DFT results

crystal, symmetry, system, theory, remark, result
cubic Hf6N8Nb, "Fm-3m, No. 225", -, GGA-PBEsol, -, atomic volume 12 A^3/atom
rhombohedral Cs2La2S3, "R-3m, No. 166", -, rev-vdW-DF2, -, magnetization M 0.0 Bohr magnetons per atom
orthorhombic BaGaLaN3Ta, "Cmcm, No. 63", -, "a learned potential, on a structure that the potential relaxed and DFT didn't", -, "mean atomic volume of the structure optimised with a machine-learned potential and not with DFT 18.35 A^3/atom; ΔEf with both energy and relaxation from an ML potential instead of DFT -1.225 eV per atom; machine-learned force field energy above the hull of competing phases (MLFF-optimised geometry, not optimised by DFT) 13 meV per atom"
monoclinic RuSn2Te2, "P2_1, No. 4", -, r²SCAN+rVV10, -, atomic volume 26 A^3/atom
Co3Al4, R-3m, -, r²SCAN, -, heat of formation -0.4 eV per atom
tetragonal Ag2Ca5Sb, "I4/mcm, No. 140", (102) slab, r²SCAN+rVV10, -, specific surface energy 0.7 J m⁻²
monoclinic O3SSi2, "C2/m, No. 12", -, r²SCAN+rVV10, -, energy cost of exfoliation per unit area (ΔE_exf) 5.2 meV/Å^2
tetragonal In3P4S16Tl, "P-4, No. 81", -, HSE06+D3, -, computed VBM–CBM gap 2.5 eV
monoclinic C3La2Ta2, "C2/m, No. 12", -, r²SCAN, the magnetic order is undecided, magnetization M 0.0 Bohr magnetons per atom
rhombohedral Al8B4C3, "R-3c, No. 167", -, HSE, -, computed VBM–CBM gap 0.9 eV
orthorhombic B2BaOs2, "Fddd, No. 70", -, r²SCAN, -, density 11.09 g/cc; atomization energy per atom 6.26 eV per atom; D(EF) 0.517 per eV per atom
GdY17Ga6O36, Cm, -, PBE0, the magnetic order is undecided, magnetization M 0.1 Bohr magnetons per atom
tetragonal Al7Os5W, "I4mm, No. 107", -, r²SCAN, -, "spin polarization of the current (negative for minority spin) 0.00 %; smallest principal plasma frequency 0.26 eV; maximum plasma frequency over all directions 4.51 eV; resistivity–mean free path product 22.6 10⁻¹⁶ Ω m²; resistivity times electron mean free path along the axis where the product is smallest 15.1 10⁻¹⁶ Ω m²; RMS Fermi velocity vF,rms 5.94 10⁵ m/s"
monoclinic C2PbSbTaTi2, "P2_1/m, No. 11", -, r²SCAN, -, heat of formation -0.7 eV per atom
CaY4W2O12, C2/m, -, r²SCAN, -, magnetization M 0.0 Bohr magnetons per atom
monoclinic Bi39CdIn39O, "Pm, No. 6", -, r²SCAN+rVV10, -, computed VBM–CBM gap 0.0 eV